Computed values

With DFT (r2SCAN), we obtain for orthorhombic ordered Sn₀.₁₂₅Si₀.₈₇₅ (#38) (lattice fixed to that of GeSi₇) an average nearest-neighbor distance of 2.335 angstrom and an average of the 4 shortest interatomic distances from the Sn site of 2.474 angstrom.

With DFT (r2SCAN), we obtain for hexagonal Ni₂GaSi (#194) (lattice fixed to that of Ni₂GaAl) an average nearest-neighbor distance of 2.410 angstrom and an average of the 8 shortest interatomic distances from the Si site of 2.571 angstrom.

With DFT-PBEsol, we obtain for tetragonal Si₂ClF₅ (#107) (remark: doubtful) an average nearest-neighbor distance of 1.750 angstrom and a c of 10.94 angstrom.

Calculations on trigonal ordered In₀.₂₅Al₀.₇₅P₀.₇₅As₀.₂₅ (#156) (lattice fixed to that of InAl₃P₃Sb) with DFT (r2SCAN) yield an average nearest-neighbor distance of 2.460 angstrom and an average of the 4 shortest interatomic distances from the As site of 2.503 angstrom.